DFT results

Compound; Space group; System; Theory; Remark; Density of states within about 0.4 eV of the Fermi level [states/eV per atom]; Spin polarisation near the Fermi level [%]; Net spin moment of the cell [μB]; Largest spin moment on one atom [μB]
tetragonal Y2FeCo3Si4; P-4m2, no. 115; neutral V_{Si} defect (next to 2 Co, 2 Fe and 1 Si), 40-atom cell; r²SCAN+rVV10; doubtful; 0.550; 2.47; 5.126; 2.720